Task: estimate the rev-vdW-DF2 result for an ordered monolayer of the thiol C2H6S (R-SH → RS* + ½ H2, R = ethyl) on pristine Ir(111) (4.49 molecules per square nanometre, with 2 in the computational cell) (remark: this kind of calculation missed its lab check; such changes were mostly too negative).
Answer: work function shift relative to the uncoated surface -2.12 eV